* CsMnPuF6 in P312, trigonal: r²SCAN+U formation energy per atom -3.4 eV/atom
* La8Ni2Ir in C2/m: r²SCAN cell volume per atom 32 Å³ per atom
* Co7Pd in Fm-3m, cubic: r²SCAN μ_0M 1.74 T, Fermi-level spin polarization -66 %
* CrVSe4 in P2/m, monoclinic: r²SCAN+rVV10 magnetic moment 0.0 μB/atom
* La2MgS4 in I-42d: r²SCAN E above hull 99 meV per atom, E_coh 5.23 eV/atom, mass per unit volume 4.41 g/cc
* La3NSe3 in C2/m, monoclinic: r²SCAN+rVV10 calculated bandgap 1.8 eV
* Ba5AgAu2 in I4/mcm: r²SCAN nearest-neighbour spacing d(Au–Au) 3.13 Å, nearest-neighbour bond length d(Ba–Au) 3.42 Å, nearest-neighbour bond length d(Ba–Ag) 3.75 Å
* CoFe5(PO4)6 in R3, rhombohedral: r²SCAN+U basal-plane hole effective mass 3.4 m0, hole eff. mass (c direction) 13 m0
* NiPtSn2 in P-3m1, trigonal: r²SCAN interband contribution to ε_2 at 0.5 eV 26, interband contribution to ε_2 at 0.75 eV 21, interband contribution to ε_2 at 1 eV 23, interband contribution to ε_2 at 1.25 eV 24, interband contribution to ε_2 at 1.5 eV 14, interband contribution to ε_2 at 2 eV 11
* Y3Mg3CuGaAl in P-6, hexagonal: r²SCAN interband contribution to ε_2 at 0.5 eV 66, interband contribution to ε_2 at 0.75 eV 41, interband contribution to ε_2 at 1 eV 37, interband contribution to ε_2 at 1.25 eV 30, interband contribution to ε_2 at 1.5 eV 27, interband contribution to ε_2 at 2 eV 22
* BaPtO3 in P63mc: r²SCAN DOS effective mass m_d* of the conduction band 8.4 m0, effective density of states in the conduction band at 300 K 6.1e+20 per cm³, spacing of the two lowest CBs 0.00 eV, m_h 3.1 m0, hole DOS effective mass 8.4 m0, hole effective density of states (Nv) at 300 K 6.1e+20 per cm³
* KBe2GaCl6 in C2/c, monoclinic: r²SCAN+rVV10 E above hull 74 meV per atom, E_coh 3.59 eV/atom, mass per unit volume 2.45 g/cc
* SrLaPd4 in F-43m, cubic: r²SCAN interband contribution to ε_2 at 0.5 eV 12, interband contribution to ε_2 at 0.75 eV 21, interband contribution to ε_2 at 1 eV 32, interband contribution to ε_2 at 1.25 eV 34, interband contribution to ε_2 at 1.5 eV 29, interband contribution to ε_2 at 2 eV 21
* C21H15NS in P-1: r²SCAN+rVV10 magnitude of the S quadrupole coupling constant 29.6 MHz, maximum sulfur nuclear quadrupole resonance (NQR) frequency 16.7 MHz
* K2Sn3Br8 in C2/m: r²SCAN+rVV10 energy separation ΔE to the next valence band 0.05 eV
* Mg2Pd3Pt4 in C2/m: r²SCAN average Bader charge of Mg 1.64 e, average Bader charge of Pd -0.25 e, average Bader charge of Pt -0.63 e